First-principles data

| crystal | symmetry | system | theory | remark | result |
|---|---|---|---|---|---|
| Hf0.5Zr0.5O2:B (Pca2₁, 6.25% cation-site substitution, 1.56% of O sites vacant for charge balance) | - | cell and ions relaxed to zero stress, single Hf15Zr15B2O63 SQS cell, single-domain state, 1 along the long axis, 3 along P measured from the fluorite phase | DFT-LDA | not checked against measurements | 33 component of the piezoelectric stress tensor e -1.29 C/m2; 31 component of the piezoelectric stress tensor e -0.53 C/m2; 32 component of the piezoelectric stress tensor e -1.04 C/m2; 15 component of the piezoelectric stress tensor e 0.05 C/m2; 24 component of the piezoelectric stress tensor e 0.71 C/m2 |
| the gas-phase dissociative electron attachment e⁻ + Ta(SiMe3)F4 → Ta(SiMe3)F3⁻ + F | - | - | ωB97M-V//ωB97X-D3(BJ) | not checked against measurements | thermochemical threshold at 0 K 4.89 eV |
| gas-phase ion-pair formation e⁻ + AuMe3(PMe3) → AuMe2(PMe3)⁺ + CH3⁻ + e⁻ | - | - | PBE0-D3(BJ)//ωB97X-D3(BJ) | not checked against measurements | thermochemical threshold at 0 K 8.25 eV |
| NaCl-type MgO–BeO superlattice with (001) orientation | - | cation planes per layer: 2 and 2 alternating, stress: 0, space group: P4/nmm, axes: pseudocubic, a ≤ b | PBEsol on r2SCAN+rVV10 geometries | not checked against measurements; the rock-salt cell is probably only metastable; the structure is a saddle, not a minimum | mean Born dynamical charge of oxygen in the a direction -2.12 e; average Born dynamical charge of O along b -2.12 e; mean O Born charge Z* parallel to the c axis -2.08 e |
| substitutional hydrogen on an oxygen site, H_O, in amorphous indium gallium zinc oxide (In:Ga:Zn = 3:2:1) | - | 23 sampled electron trap sites, EF at the CBM | HSE06 (relaxed in HSE06) | a learned potential made the glass; not checked against measurements | fraction of sites with thermodynamically stable charge state +1 100 % |
| amorphous In-Ga-Zn-O (In:Ga:Zn = 10:1:1) | - | O atom (neighbours In at 2.11 Å (which has 5 O), In at 2.23 Å (6 O), In at 2.25 Å (5 O), In at 2.42 Å (5 O); 2.62 Å from the defect) at an O vacancy (charge 0; the missing O was bonded to 3 In; nearest metals In at 1.8 Å, In at 1.8 Å, In at 3.0 Å, In at 3.2 Å and In at 3.5 Å), 1 eV broadening, energies calibrated against the measured ZnO peak | r2SCAN with a full core hole | such values missed their lab check; a learned potential made the glass | O K-edge absorption threshold (taken at a cross-section of 0.25 Mb) 531.06 eV; O K-edge XAS centroid (528–548 eV) 537.99 eV; oxygen K-edge absorption peak energy (1st of 3 peaks) 533.0 eV; energy position of oxygen K-edge XANES peak 2 of 3 535.7 eV; E_peak (O K-edge absorption, peak 3 of 3) 537.9 eV |
| free-standing (100) slab of tetragonal (P42/nmc) Hf0.5Zr0.5O2 with 8 cation layers | - | 4 H2O adsorbed on each side of the slab per 37 Å² cell, Hf and Zr on alternating planes, indexed to a 3.6 × 3.6 × 5.2 Å bulk cell | one-shot HSE06 on r2SCAN+rVV10 orbitals and geometries | the same calculation in r2SCAN+rVV10 missed its lab check; rough, as the bare film leaves this phase | binding energy per adsorbed H2O relative to the pristine film (negative for favorable binding) -0.898 eV |
| wurtzite-type AlN with magnesium substituted on 25% and zirconium on 25% of the cation sites | - | fully relaxed Al24Mg12Zr12N48 supercell, one special quasi-random structure | r²SCAN | not checked against measurements | a 3.332 Å; c-axis lattice constant 5.029 Å |
| CH3CC(a) → CH2CC(a) + H(a) on the Al-terminated (100) face of RuAl | - | - | harmonic transition-state theory on r2SCAN+rVV10//rev-vdW-DF2 | the same calculation in rev-vdW-DF2 missed its lab check on barriers | base-10 logarithm of the forward reaction rate constant in s⁻¹ at 200 °C -3.7; base-10 logarithm of the forward reaction rate constant in s⁻¹ at 300 °C -0.9; base-10 logarithm of the forward reaction rate constant in s⁻¹ at 400 °C 1.0; log10(k_rev/s⁻¹) at 300 °C, per site at unit coverages 3.3 |
| gas-phase reaction Zr(OiPr)4 + NH3 → Zr(NH2)(OiPr)3 + iPrOH | - | - | ωB97M(2)//PBE0-D3(BJ) | not checked against measurements; the saddle lies below the separated products; the barrier from the reactants' complex may be much higher | one-step enthalpic barrier at 298 K, measured from the isolated reactants 40.9 kJ mol⁻¹ |
| diamond cubic Si | Fd-3m | Ru on Si's site, neutral, 1e20 defects/cm³ | PBEsol (partly with r2SCAN force constants) + T-matrix and Boltzmann transport | the same calculation in r2SCAN missed its lab check; from a small supercell, whose images affect the defect strongly | avg. phonon-defect scattering rate (ΔM only, f = 1 THz) 0.26 ns⁻¹; avg. phonon-defect scattering rate (ΔM only, f = 1.5 THz) 1.8 ns⁻¹; avg. phonon-defect scattering rate (ΔM only, f = 2 THz) 10 ns⁻¹; avg. phonon-defect scattering rate (ΔM only, f = 3 THz) 170 ns⁻¹; avg. phonon-defect scattering rate (ΔM only, f = 4 THz) 54 ns⁻¹; avg. phonon-defect scattering rate (ΔM only, f = 6 THz) 45 ns⁻¹ |
| bare (110) face of tungsten | - | MoO2Cl2 adsorbed on a full inhibitor layer of 3-hexyne (bound by hexyne → C6H9* + ½ H2; 3.4 per nm²), lateral cell area: 1.48 nm² | rev-vdW-DF2//r2SCAN+rVV10 | not checked against measurements | E_ads of the molecule (negative = bound) -0.51 eV |